Computed values

the reaction Ru(chd)* → Ru* + chd* on Ru(0001) precovered with 1.9 C6H6 per nm², 1.59 nm² cell, chd: 1,3-cyclohexadiene by r2SCAN+rVV10//rev-vdW-DF2 (remark: the same calculation in rev-vdW-DF2 missed its lab check on clean surfaces' barriers; the saddle is mainly another motion than the bond's breaking; the clean surface's cell may differ in width) → TS energy shift, covered minus clean surface, gas-referenced 2.38 eV
free-standing (-111) slab of monoclinic (P21/c) HfO₂ with 6 cation layers, bare, defects per 44 Å²: 2 Sm on Hf and 1 V_O, dopant position: middle layers by r2SCAN+rVV10 (remark: not checked against measurements) → mean effective coordination number (ECoN) of Sm 6.55, average nearest-neighbor bond length of Sm 2.317 angstrom, average Bader charge on the samarium atoms 2.13 e, distance between the two closest Sm atoms 3.62 angstrom, shortest Sm–vacancy distance d(Sm–V_O) 1.79 angstrom, mean bond-vector change far from the dopant atoms 0.06 angstrom